orthorhombic ZrGe2SiO8 [Cmmm] was studied in SevenNet-l3i5 (machine-learned potential), where its atomic volume equals 10.2 Å³ per atom.
Within PBE, rhombohedral RuCoAl4 [R-3m] is found to have a density of electronic states g(E) within roughly 0.4 eV on either side of the Fermi level of 0.509 states/eV per atom.
Within PET-OMat-S+D3(BJ) (machine-learned potential), a neutral zinc vacancy (V_Zn) (site 2 of 2) in trigonal Mg3CdZn2O6 [P3m1] (supercell size: 36 atoms, reference: pure elements) is found to have a formation energy of 5.25 eV.
Within PBEsol, trigonal Ta2CrV2N5 [P3m1] is found to have a density of electronic states g(E) within roughly 0.4 eV on either side of the Fermi level of 0.280 states/eV per atom.
monoclinic MgCdW2O8 [P2] was studied in PBEsol, where its unit-cell parameter a equals 4.853 Å, its unit-cell parameter b equals 5.804 Å, its length of lattice vector c equals 5.020 Å, its ρ equals 7.428 g/cm^3, its average nearest-neighbor distance ⟨d_NN⟩ equals 1.898 Å and its mean Cd–neighbor distance (6 nearest neighbors) equals 2.252 Å.
Within HSE03, monoclinic ordered AlP0.4As0.6(010) [Cm] (film 5.9 angstroms in thickness) is found to have an E_vac − E_VBM of 5.79 eV.
211 MAX phase Nb2AlC(10-10) (film 8.1 angstroms in thickness) was studied in PBE, where its density of electronic states g(E) within roughly 0.2 eV on either side of the Fermi level equals 0.666 states/eV per atom.
tetragonal TaVWSi6(110) [I4mm] (film 4.5 angstroms in thickness) was studied in MACE-MPA-0 (machine-learned potential), where its surface energy per unit area equals 1.70 J m-2.
Within revPBE, rock-salt hafnium mononitride(001) [Fm-3m] (film 6.8 angstroms in thickness) (remark: doubtful: it includes the strain energy of another functional's geometry) is found to have a surface energy per unit area of 1.36 J m-2.
Al8C4S3O [R3m] was studied in PBEsol, where its calculated band gap equals 0.30 eV.
The (010) surface of PtNiGeSi [Pmc21] (6.0 Å film) was studied in PBE, where its density of electronic states g(E) within roughly 0.2 eV on either side of the Fermi level equals 0.626 states/eV per atom.
3R graphite (carbon) (biaxially strained by -0.75% in the (0001) plane) was studied in GFN1-xTB (tight binding), where its calculated energy of the lowest unoccupied state relative to the highest occupied state equals 0.048 eV.
Within PBEsol, a (001) film of Ta3GeSi5 (about 13 Å thick ({0001} on the underlying hexagonal axes), with Ga for the outermost Si) is found to have a density of electronic states g(E) within roughly 0.2 eV on either side of the Fermi level of 0.480 states/eV per atom.
A neutral oxygen vacancy (V_O) (6-fold site) in orthorhombic SrCuO2 (simulation box of 32 atoms) was studied in PBEsol, where its density of electronic states g(E) within roughly 0.4 eV on either side of the Fermi level equals 0.220 states/eV per atom.
Within PBE+D3(BJ), a two-dimensional crystal of monoclinic HfTiS2Se2 [Pm] (2L) is found to have a cleavage energy of 0.49 J m-2.
A two-dimensional crystal of ordered W0.5Mo0.5Te2 was studied in rev-vdW-DF2, where its E_vac − E_VBM equals 5.01 eV.
Within r2SCAN+SOC, a neutral palladium vacancy (V_Pd) in monoclinic Pt3PdSi4 [Pm] (supercell size: 32 atoms, reference: pure elements) (remark: doubtful: it includes the strain energy of another functional's geometry) is found to have a formation energy of 1.66 eV.
Within PBE, bismuth at the germanium position (Bi_Ge) in monoclinic ordered Ge0.5Si0.5O2 [P2_1/c] (1-in-8 replacement) is found to have a ΔE_sub of 4.78 eV.
Within PBE+D3(BJ), a two-dimensional crystal of monoclinic TiZrPTe2 [C2/m] (2L) is found to have an average nearest-neighbor distance ⟨d_NN⟩ of 2.643 Å, a vertical distance between the top and bottom atoms of 16.09 Å and an average layer-to-layer distance of 9.493 Å.
Within TPSS, the (110) surface of zinc-blende GaSb [F-43m] (8.8 Å film) is found to have an E_vac − E_VBM of 4.54 eV. As measured, it has an ionisation energy of 4.76 eV (single crystal, (110) face, photoelectric threshold).
A neutral Al vacancy in zinc-blende AlP [F-43m] (32-atom cell) was studied in PBEsol, where its mean outward relaxation of the nearest neighbours around the defect equals -0.095 Å and its largest displacement of a host atom equals 0.095 Å.
Within PBE, a neutral gold vacancy (V_Au) (next to 4 Au and 8 Pt) in tetragonal Pt5Au3 [I4/mmm] (simulation box of 32 atoms) (remark: doubtful) is found to have a density of electronic states g(E) within roughly 0.4 eV on either side of the Fermi level of 0.993 states/eV per atom.
A neutral silicon vacancy (V_Si) (site 2 of 2) in monoclinic ordered Sn0.25Si0.75O2 [C2] (simulation box of 24 atoms) was studied in HSE06@PBE (remark: doubtful), where its calculated largest gap near E_F equals 2.085 eV.
Within LDA, FeSi-type chromium monosilicide(001) (film 6.8 angstroms in thickness) (remark: doubtful) is found to have a WF of 4.51 eV. As measured, CrSi (P213) has a work function of 3.47 eV (298 K).